The reaction Hf(NMe2)4 → Hf(NMe2)3* + NMe2* (Hf(NMe2)4 = tetrakis(dimethylamido)hafnium) at a full inhibitor layer of aniline (bound by aniline → C6H6N* + ½ H2; 4.3 per nm²), less one molecule per cell, on NiAl(110) (clean surface) (0.92 nm² periodic slab model) was studied in optB88-vdW//r²SCAN+rVV10 (remark: not checked against measurements; a structure isn't fully relaxed; a surface atom is drawn up, over an unknown barrier; from a constrained structure, not a true saddle), where its transition-state energy (relative to the separated reactants) equals 1.54 eV and its shift of the transition-state energy by the inhibitor (inhibited less uninhibited surface, each at its best site) equals 3.13 eV.
An O atom (neighbours Zn at 1.91 Å (which has 4 O), Zn at 1.92 Å (4 O), Zn at 1.92 Å (4 O); 2.51 Å from the defect) with the most spin in its sphere at interstitial H (charge 0; as H on metal; nearest metals Zn at 1.7 Å, Zn at 1.8 Å, Zn at 2.1 Å, Zn at 3.0 Å and Zn at 3.1 Å) in amorphous In-Zn-O with In:Zn = 1:5 was studied in r²SCAN (remark: a learned potential made the glass; the structure isn't a minimum in HSE06; this form is never the stable one in HSE06), where its isotropic ¹⁷O hyperfine coupling equals -22.3 MHz, its principal ¹⁷O hyperfine value (smallest in size) equals 3.3 MHz, its principal ¹⁷O hyperfine value (middle in size) equals 3.7 MHz and its principal ¹⁷O hyperfine value (largest in size) equals -73.9 MHz.
Within GGA-PBEsol, TiO₂:Sn (rutile, 5 Sn_Ti in 8 f.u.) (one quasi-random cell, stress-free, space group Imm2, the ideal rutile cell's axes a ≤ b, single domain at 0 K and fixed strain) (remark: the same calculation in r2SCAN+rVV10 missed its lab check; undoped rutile TiO2 comes out much too soft) is found to have a permittivity between fields of ±1 MV/cm (along b) of 28.6, a polarization induced by 1 MV/cm (along b, in the stiffer sense) of 2.34 μC/cm², an energy density stored at 1 MV/cm (along b, in the stiffer sense) of 1.16 J/cm³, a polarization induced by 1 MV/cm (along b, in the softer sense) of 2.55 μC/cm² and an energy density stored at 1 MV/cm (along b, in the softer sense) of 1.30 J/cm³.
heavily doped InAs (F-43m) with 3.7% substitution of In by Zn ([Zn] = 6.6×10²⁰ cm⁻³) (periodic impurity array (q = 0), undoped r2SCAN+rVV10 latt. params., w/o SOC) was studied in r²SCAN (remark: not checked against measurements), where its Fermi level below the valence band edge equals 0.198 eV and its Fermi level below the conduction band edge equals 0.338 eV.
Within r²SCAN, an interstitial Ag atom (Agᵢ) in Si-I (ground-state configuration in each charge state) is found to have an isotropic principal value of the elastic dipole (positive if it expands the crystal) (charge +1, Fermi level at the valence band top) of 8.6 eV.
Within rev-vdW-DF2, SiMeCl3 adsorbed on Ru(0001), with a quarter layer of O in hcp hollows (2×2) (molecular adsorbate, areal density 0.99 nm⁻²) (remark: at best metastable, as a reacted form is lower in r2SCAN+rVV10) is found to have a shortest bond from adsorbate Cl to surface Ru of 2.60 Å.
one aluminum atom on a free-standing graphene sheet with a double-vacancy defect (relaxed adsorbed position, 70 atoms per periodic cell of the sheet) was studied in r²SCAN+rVV10, where its work function (on the atom's side) equals 4.52 eV.
Within r²SCAN with HSE06 band edges, a W-for-Al substitution (W_Al) in cubic AlP (remark: a charge may not be stable) is found to have a highest stable charge of 2 e and a lowest stable charge of -1 e.
Within r²SCAN-D4//PBE0-D3(BJ), the gas-phase reaction [BH2F]2 → 2 BH2F (remark: not checked against measurements) is found to have a dissociation enthalpy at 298 K of 84.6 kJ/mol.
A Zn atom (bonded to 4 O at 1.94 to 2.02 Å) in amorphous InGaZnO4 of low density (5.53 g/cm³) (defect-free, quenched sample 4) was studied in HSE06 on r²SCAN geometries (remark: such values missed their lab check; a learned potential made the glass), where its quadrupole coupling C_Q of ⁶⁷Zn equals 19.5 MHz.
polar orthorhombic ZrO₂ (space group 29) with a cation-site Ge fraction of 6.25% ((001) thin film, -1% epitaxial strain, one Zr₃₀Ge₂O₆₄ SQS supercell, lowest unconstrained path found for ferroelectric switching of 32 f.u.) was studied in DFT-LDA (remark: not checked against measurements; the path passes a structure below both polar states), where its switching barrier equals 6.3 meV per formula unit.
An Au-for-Si substitution (Au_Si) in beta-Si₃N₄ (P6₃/m) (charge 0, spin 1/2, about C1 symmetry, nucleus: N with 2 Si at 1.73 to 1.74 Å and 1 Au at 2.05 Å, 3.05 Å from the atom with the most spin) was studied in r²SCAN on HSE06 geometries (remark: the ground state is unsure; the sign means little, as η is near 1), where its quadrupole coupling eQVzz/h of ¹⁴N equals 4.45 MHz.
inward diffusion of S at the Al-terminated RuAl(100) surface (1.4 S atoms/nm², from its most stable site up to 2.15 Å deep to that 2.15 to 4.3 Å deep) was studied in BEEF-vdW + harmonic transition-state theory on rescaled rev-vdW-DF2 geometries and vibrations (remark: not checked against measurements; a host atom moved far off its site; metastable, as a structure with a displaced host atom lies over 1 eV lower; the saddle leads to a state with a displaced host atom), where its log10 of the rate constant in s⁻¹ (200 °C) equals 1.2, its log10 of the rate constant in s⁻¹ (300 °C) equals 3.2 and its log10 of the rate constant in s⁻¹ (400 °C) equals 4.6.
Within GGA-PBEsol, a random distribution of interstitial carbon in cubic Ir (Fm3̄m) (concentration of 2.9 per 100 host sites) is found to have a shortest distance from C to the nearest C of 2.84 Å, a shortest distance from C to the nearest Ir of 1.97 Å and a shortest distance from Ir to the nearest Ir of 2.60 Å.
MoCl₄_ads + BH₂_ads → MoCl₃_ads + BH₂Cl_ads over Mo(321) was studied in harmonic transition-state theory on optB88-vdW//rev-vdW-DF2 (remark: the same calculation in rev-vdW-DF2 missed its lab check on barriers; the barrier may be too low, as DFT didn't follow the whole path; a much lower path may exist; only an estimate, as no saddle converged; a reactant or product has no intact minimum), where its log10 of the forward rate constant in s⁻¹ (200 °C, per site at unit coverages) equals -8.6, its log10 of the forward rate constant in s⁻¹ (300 °C, per site at unit coverages) equals -4.9 and its log10 of the forward rate constant in s⁻¹ (400 °C, per site at unit coverages) equals -2.3.
Ga substituting for Ge at the 90° Shockley partial in cubic Ge (Fd3̄m) (Burgers vector 1/6⟨112⟩, line along ⟨110⟩, glide plane (111), core structure: glide set, with the double-period reconstruction, one defect per 16.1 Å of line) was studied in dielectric-dependent r²SCAN hybrid on r²SCAN geometries (remark: the same calculation in r2SCAN missed its lab check in Si; an electronic state is unsure), where its binding energy to the dislocation (positive if they attract, charge -1) equals 0.26 eV.
Within r²SCAN-D4//ωB97X-D3(BJ), gaseous TaCl4(OtBu) (name: (tert-butoxo)tetrachlorotantalum) (remark: not checked against measurements) is found to have a vertical ionization energy of 9.77 eV, an adiabatic ionization energy of 9.32 eV, a vertical electron affinity of 1.51 eV, an adiabatic electron affinity of 1.79 eV and an anion vertical detachment energy of 2.09 eV.
the second transition state in the aqueous cleavage of the In-O bond of In(OH)2(H2O)-OSn(OH)3 (a cluster model of an oxide of In, Ga, Zn or Sn, such as IGZO or ITO) by H3PO4 (3 further explicit waters, etchant at 1 mol/L, a path on which the metal first binds the new group; at this point: In-O breaks) was studied in ωB97M-V/SMD//B3LYP-D4, where its In-O Wiberg bond order (bond to the leaving group) equals 0.09, its intrinsic atomic orbital charge on the central In equals 1.61 e and its intrinsic atomic orbital charge on the leaving O equals -0.88 e.
Within rev-vdW-DF2, Mo(cyclo[CCHCHCHCHCH]) adsorbed on Si-terminated Mo3Si(110) (remark: this method missed its lab check) is found to have a formation energy (against Mo(s), CH4(g) and H2(g)) of 5.83 eV.
a rearranged form of fluorinated β-Ga2O3(010), with terminal F and bridging F, after replacing 1.5 O per nm² by 2 F each (1.37 nm² cell) was studied in r²SCAN+rVV10, where its number of broken back bonds in the cell equals 0.0.
the aqueous cleavage of the Si-N bond of Si(OH)3-NHSiF3 (a cluster model of silicon nitride) by HF2⁻ (3 further explicit waters, etchant at 1 mol/L, associative path) was studied in ωB97M-V/SMD//B3LYP-D4 (remark: this method missed its lab check), where its electronic energy of the third intermediate relative to the separated reactants (adduct) equals -65.4 kJ/mol, its electronic energy of the fourth transition state relative to the separated reactants (Si-N breaks) equals -60.3 kJ/mol and its electronic energy of the product complex relative to the separated reactants equals -94.5 kJ/mol.
aqueous [ReO3Cl(H2O)2] (distorted octahedral, singlet) was studied in B3LYP-D4/C-PCM with no outer waters, where its highest harmonic wavenumber equals 3798 cm-1.
Within r²SCAN ΔSCF on r²SCAN+rVV10 geometries, a surface O atom (bonded to 2 Hf, and to Hf of the adsorbate; 0.7 Å below the adsorbate-free surface's top heavy atom) beside the adsorbed product of the step O-H* + O-HfBr3* → (O)2HfBr2* + HBr (earlier: HfBr4 binds at O-H and loses Br as HBr) on hydroxylated monoclinic HfO₂(1̄11) surface (2.3 terminal OH/nm², 2.3 bridging OH/nm²) (θ = 0.76 nm⁻²) (remark: its lab check passed, but had no case like this; the product may have lower forms) is found to have a core-level O 1s binding energy (from the vacuum level of the adsorbate-free surface, calibrated to one measured line) of 535.26 eV, a core-level O 1s binding-energy shift (relative to the substrate's own line) of 0.05 eV, an initial-state part of the O 1s shift (relative to the substrate's own line) of -0.06 eV and a final-state (screening) part of the O 1s shift (relative to the substrate's own line) of 0.11 eV.
Within PBE0-D3(BJ)//ωB97X-D3(BJ), the electron-induced dipolar dissociation of gaseous GaCl(PH₃) into Cl⁻ and Ga(PH₃)⁺ (remark: not checked against measurements) is found to have a thermochemical threshold energy at 0 K of 6.48 eV.
the gas-phase reaction [Ta(OMe)5]2 → 2 Ta(OMe)5 was studied in a collision-limit estimate on ωB97M(2)//PBE0-D3(BJ) (remark: not checked against measurements), where its log10 of an upper bound on the high-pressure rate constant in s⁻¹ (200 °C) equals 3.3, its log10 of an upper bound on the high-pressure rate constant in s⁻¹ (300 °C) equals 6.4 and its log10 of an upper bound on the high-pressure rate constant in s⁻¹ (400 °C) equals 8.6.
the gas-phase dissociation AlMe(acac)⁺ → Al(acac) + CH3⁺ (acac: acetylacetonato) was studied in ωB97M-V//ωB97X-D3(BJ) (remark: not checked against measurements), where its dissociation energy at 0 K equals 6.77 eV.
cubic intermetallic Ni₂TaAl (Fm3̄m) (r2SCAN-relaxed structure) was studied in r²SCAN (remark: the lattice has imaginary phonons at 295 K in one or more functionals), where its ballistic conductance per area (across the (001) plane) equals 0.586 ×10¹⁵ S/m², its ballistic conductance per area (across the (110) plane) equals 0.621 ×10¹⁵ S/m² and its ballistic conductance per area (across the (111) plane) equals 0.653 ×10¹⁵ S/m².
Au ad-cluster of 3 atoms on W(110) (without surface reaction) was studied in GGA-PBEsol (remark: the same calculation in r2SCAN+rVV10 missed its lab check), where its energy of the heaped or upright form less the flat-lying form equals 1.21 eV.
The metal atom (of those within 4 Å) whose 1s level changes most at interstitial H (charge +1) in amorphous In-Zn oxide (In:Zn = 1:2) was studied in r²SCAN (remark: such values missed their lab check; a learned potential made the glass; some sites aren't minima in HSE06; some sites include a lasting rearrangement of the glass), where its size of the quadrupole coupling C_Q of ⁶⁷Zn (mean over 4 sites where that is Zn) equals 23.4 MHz, its size of the quadrupole coupling C_Q of ⁶⁷Zn (lowest of 4 sites where that is Zn) equals 16.4 MHz, its size of the quadrupole coupling C_Q of ⁶⁷Zn (highest of 4 sites where that is Zn) equals 33.0 MHz and its scatter (1σ) of the size of the quadrupole coupling C_Q of ⁶⁷Zn (over 4 sites where that is Zn) equals 7.6 MHz.
Within transition-state theory on rev-vdW-DF2//r²SCAN+rVV10, the reaction NH2* → NH* + H* (decomposition of an adsorbed fragment; the group's H moves to a surface Si atom that is two bonds from its site) at two neighbouring top atoms (Si-NH2 and bare Si) on otherwise H-covered 4H-SiC(0001) (0.98 nm² simulation cell) (remark: r2SCAN+rVV10 missed its lab check on barriers) is found to have a log10 of the rate constant of crossing the barrier in s⁻¹ (1100 °C) of 7.1, a log10 of the rate constant of crossing the barrier in s⁻¹ (1350 °C) of 8.0 and a log10 of the rate constant of crossing the barrier in s⁻¹ (1600 °C) of 8.6.
solid Al2(C8H5F3NO)2(OtBu)4 (C8H5F3NO has SMILES [O-]C(=Cc1ccccn1)C(F)(F)F) (molecular crystal, space group P21/c, Z = 4 in the primitive cell) was studied in r²SCAN+rVV10//rev-vdW-DF2 (remark: the same calculation in rev-vdW-DF2 missed its lab check on differences between like compounds), where its static sublimation energy (no vibrations) equals 178.1 kJ/mol and its sublimation enthalpy at 298 K (estimated as the static energy minus 2RT) equals 173.1 kJ/mol.
Within GGA-PBEsol, Au at the coincidence interface of Cu(111) with N-terminated TiN(111) (one solute atom per 0.66 nm², matched at 4:3 surface cells, rotated by 30°, TiN strained by -2.4% and -2.4%) (remark: the same calculation in r2SCAN missed its lab check; an idealized interface, with no sites tried inside the TiN) is found to have a Rice-Wang change in the work of separation per solute atom (negative if embrittling) (solute on the Cu fracture surface) of -0.54 eV.